formula & space group & functional & interband ε$_{2}$ averaged over 800–2500 nm \\
\hline
Ag2Au8Ga & C2/m & r²SCAN & 45 \\